Simulation summary

Crystal; Space group; Functional; Remark; Energy relative to the P21/c phase [meV atom⁻¹]
HfCs2O3; Cmce, orthorhombic; r2SCAN meta-GGA; -; -23.82
SnSe2; P6_3/mmc, hexagonal; r2SCAN+rVV10; doubtful: it includes the strain energy of another functional's geometry; 178.7
BF2; P4_2/mnm, tetragonal; r2SCAN+rVV10; -; 1271
PtSe2; Pa-3, cubic; PET-OMAD-S (machine-learned potential); doubtful: it includes the strain energy of another functional's geometry; 57.49